Calculated properties

* hexagonal BeO(10-10)/cubic Mg2Si(111) interface: r2SCAN+rVV10 with HSE06 band edges Ev(BeO) - Ev(Mg2Si) -5.38 eV, Ec(BeO) - Ec(Mg2Si) 3.68 eV
* cubic InSb(110)/cubic Mg2Sn(110) interface: r2SCAN+rVV10 with HSE06 band edges Ev(InSb) - Ev(Mg2Sn) -0.524 eV, Ec(InSb) - Ec(Mg2Sn) -0.476 eV
* P41212 SiO2(001) on P4/nmm Ba2OTe(001): r2SCAN+rVV10 with HSE06 band edges Ev(SiO2) - Ev(Ba2OTe) -3.59 eV, Ec(SiO2) - Ec(Ba2OTe) 1.55 eV
* tetragonal CuAlSe2(101)/rhombohedral MoS2(0001) interface: r2SCAN+rVV10 with HSE06 band edges Ev(CuAlSe2) - Ev(MoS2) 0.180 eV, Ec(CuAlSe2) - Ec(MoS2) 1.08 eV